First-principles data

According to HSE06, Rb2MgGeTe4 (No. 121) has a computed electronic band gap of 1.6 eV.
According to PBEsol+D3(BJ), AgSbTe (No. 15) (remark: doubtful: it includes the strain energy of another functional's geometry) has a formation energy from the elements of 0.1 eV atom⁻¹.